r2SCAN meta-GGA gives Zr₂Ta₂In₂C₃ [#164] an E_form of -0.64 eV atom⁻¹. HSE06 hybrid DFT gives Sr₂SbAs₃O₁₂ [#12] a mass per unit volume of 5.10 g/cm^3 and a signed distance to the hull of all other phases (positive above) of 9 meV atom⁻¹. r2SCAN+U predicts that MgFe3Ge2O8 [R-3m] has a largest atom-resolved magnetic moment of 3.48 Bohr magnetons, a volume magnetization μ_0M of 0.00 T and an energy by which FM order is favored over the best competing order of -12 meV per magnetic atom. r2SCAN meta-GGA predicts that ScZr₂N₃ [#186] has an incompressibility of 242 GPa.